According to r²SCAN, Ag at the coincidence interface of Mo(110) with Ta-terminated WC-type TaN(0001) (one solute atom per 1.05 nm², matched at 15:14 surface cells, rotated by 0.4°, TaN strained by 1.4% and -0.7%) (remark: this method missed its lab check; an idealized interface, with no sites tried inside the TaN; the host has moments that may be an artifact) has a ΔW_sep per solute atom (Rice-Wang), solute on the Mo fracture surface, negative for embrittlement of -1.38 eV and a change in work of separation per area for cleavage that leaves the solute on molybdenum of -0.21 J m⁻².
According to GGA-PBEsol, P at the Σ11 (332)[1-10] symmetric tilt grain boundary of fcc Cu (solute concentration at the boundary of 1 atom/1.20 nm²) (remark: only its sign in r2SCAN was checked against measurements) has a Δ(2γ_int) per solute atom in the Rice-Wang model, solute at its most stable site on either fracture surface (negative = embrittling) of -0.72 eV.
According to r²SCAN, Ru substituting for Si at the coincidence interface of tetragonal MoSi2(110) with Ta-terminated WC-type TaN(0001) (0.71 nm² of interface per solute atom, surface cell ratio 4:9, relative rotation 0.1°, residual TaN strain 2.8% / 2.5%) (remark: this method missed its lab check; an idealized interface, with no sites tried inside the TaN; may not be fully relaxed; the host has moments that may be an artifact; the conductor would break within itself first) has a ΔW_sep per solute atom (Rice-Wang), solute on the MoSi2 fracture surface, negative for embrittlement of -0.11 eV and a segregation-induced change in W_sep per unit area (solute staying on the MoSi2 fracture surface) of -0.02 J m⁻².
At the r²SCAN level, a Zn_Ni substitutional defect at the Σ9 (221)[1-10] symmetric tilt GB in NiAl (CsCl type) (solute concentration at the boundary of 1 atom/0.74 nm²) (remark: not checked against measurements; the cut leaves faces that lie above the crystal's plain ones) shows a Δ(2γ_int) per solute atom in the Rice-Wang model, solute at its most stable site on either fracture surface (negative = embrittling) of -0.86 eV, a change in work of separation per unit area (solute at its most stable site on either fracture surface) of -0.19 J m⁻² and a fracture-surface segregation energy, lowest over the sites of both surfaces, relative to substitutional solute in bulk NiAl (negative = attractive) of -1.67 eV.
At the GGA-PBEsol level, Cr segregant at the O-terminated Rh(111)/SiO2(0001) coincidence interface (SiO2 as α-quartz) (0.81 nm² of interface per solute atom, surface cell ratio 13:4, relative rotation 13.9°, residual SiO2 strain -1.5% / -1.5%) (remark: the same calculation in r2SCAN missed its lab check; an idealized interface, with no sites tried inside the SiO2; the fracture surfaces are metastable; the bare oxygen-rich face may have a lower form) shows a ΔW_sep per solute atom (Rice-Wang), solute on the Rh fracture surface, negative for embrittlement of 1.67 eV.
According to RPBE, interstitial F at the (114)[1-10] symmetric tilt grain boundary in C11b WSi2 (one solute atom per 0.82 nm²) (remark: not checked against measurements; on the faces it's nearly two separate defects) has a Δ(2γ_int) per solute atom in the Rice-Wang model, solute at its most stable site on either fracture surface (negative = embrittling) of -4.09 eV.
At the r²SCAN level, Br at the Σ3 (111)[1-10] symmetric tilt grain boundary in bcc Mo (one solute atom per 0.69 nm²) (remark: only its sign was checked against measurements) shows a Rice-Wang change in work of separation per solute atom, solute left in its as-cleaved position (negative if embrittling) of -4.64 eV and a change in work of separation per unit area (solute left in its as-cleaved position) of -1.08 J m⁻².
According to RPBE, interfacial Zn in the Cu(111)/Si3N4(0001) coincidence interface (beta polymorph of Si3N4) (0.50 nm² of interface per solute atom, surface cell ratio 9:1, relative rotation 0°, residual Si3N4 strain -0.3% / -0.3%) (remark: the same calculation in r2SCAN missed its lab check; an idealized interface, with no sites tried inside the Si3N4; the fracture surfaces are metastable; the conductor would break within itself first; holds only for this coverage, as the guest rebuilds the face; includes a transfer of charge that parted faces wouldn't have) has a ΔW_sep per solute atom (Rice-Wang), solute on the Si3N4 fracture surface, negative for embrittlement of -0.50 eV.
According to r²SCAN, Co at the coincidence interface of Mo(110) with β-Si3N4(0001) (one solute atom per 1.05 nm², matched at 15:2 surface cells, rotated by 19.5°, Si3N4 strained by 3.6% and 1.5%) (remark: this method missed its lab check; an idealized interface, with no sites tried inside the Si3N4; the fracture surfaces are metastable; the parted face has a broken bond, near which the guest sits; includes a transfer of charge that parted faces wouldn't have) has a ΔW_sep per solute atom (Rice-Wang), solute on the Si3N4 fracture surface, negative for embrittlement of -0.55 eV and a segregation-induced change in W_sep per unit area (solute staying on the Si3N4 fracture surface) of -0.08 J m⁻².
According to r²SCAN, the Cu(111)/Si-terminated 3C-SiC(111) coincidence interface containing Ga (0.72 nm² of interface per solute atom, surface cell ratio 13:9, relative rotation 13.9°, residual SiC strain -1.4% / -1.4%) (remark: this method missed its lab check; an idealized interface, with no sites tried inside the SiC; the conductor would break within itself first; includes a transfer of charge that parted faces wouldn't have) has a ΔW_sep per solute atom (Rice-Wang), solute on the SiC fracture surface, negative for embrittlement of -0.98 eV and a segregation-induced change in W_sep per unit area (solute staying on the SiC fracture surface) of -0.22 J m⁻².
At the RPBE level, interstitial Al at the Σ5 (310)[001] symmetric tilt grain boundary in rock-salt TiN (solute concentration at the boundary of 1 atom/0.57 nm²) (remark: not checked against measurements) shows a Δ(2γ_int) per solute atom in the Rice-Wang model, solute at its most stable site on either fracture surface (negative = embrittling) of -1.54 eV.
At the GGA-PBEsol level, Si at the coincidence boundary between Ru (0001) and TiN (001) (1.01 nm² of interface per solute atom, surface cell ratio 16:11, relative rotation 4.3°, residual TiN strain 3.1% / -0.2%) (remark: the same calculation in r2SCAN missed its lab check; an idealized interface, with no sites tried inside the TiN) shows a ΔW_sep per solute atom (Rice-Wang), solute on the TiN fracture surface, negative for embrittlement of 2.55 eV.
According to RPBE, the Rh(111)/Si-terminated 3C-SiC(111) coincidence interface containing Ru (0.75 nm² of interface per solute atom, surface cell ratio 4:3, relative rotation 30°, residual SiC strain 0.7% / 0.7%) (remark: the same calculation in r2SCAN missed its lab check; an idealized interface, with no sites tried inside the SiC; the conductor would break within itself first; includes a transfer of charge that parted faces wouldn't have) has a ΔW_sep per solute atom (Rice-Wang), solute on the SiC fracture surface, negative for embrittlement of -0.12 eV.
At the r²SCAN level, Ti on Al sites at the coincidence-matched interface of N-terminated wurtzite AlN(000-1) with Al3Sc(111) (1.16 nm² of interface per solute atom, surface cell ratio 4:13, relative rotation 13.9°, residual AlN strain 3.2% / 3.2%) (remark: this method missed its lab check; an idealized interface, with no sites tried inside the AlN; the conductor would break within itself first; the fracture surfaces are metastable) shows a ΔW_sep per solute atom (Rice-Wang), solute on the Al3Sc fracture surface, negative for embrittlement of 0.57 eV and a segregation-induced change in W_sep per unit area (solute staying on the Al3Sc fracture surface) of 0.08 J m⁻².
At the GGA-PBEsol level, Ni on an interfacial Si site (coincidence interface, Si-terminated CoSi2(111) / β-Si3N4(0001)) (0.49 nm² of interface per solute atom, surface cell ratio 4:1, relative rotation 0°, residual Si3N4 strain -1.2% / -1.2%) (remark: the same calculation in r2SCAN missed its lab check; an idealized interface, with no sites tried inside the Si3N4; depends on the coverage, as the cell is narrow; the fracture surfaces are metastable) shows a ΔW_sep per solute atom (Rice-Wang), solute on the CoSi2 fracture surface, negative for embrittlement of -0.50 eV.
At the GGA-PBEsol level, Mn at the Cu(111)/Mo(110) coincidence interface (areal solute density 1/1.11 nm⁻², commensurate 10:8 surface cells, θ = 5.3°, ε(Mo) = 0.3%, -1.7%) (remark: the same calculation in r2SCAN missed its lab check; an idealized interface, with no sites tried inside the Mo; the conductor would break within itself first) shows a ΔW_sep per solute atom (Rice-Wang), solute on the Cu fracture surface, negative for embrittlement of 0.28 eV.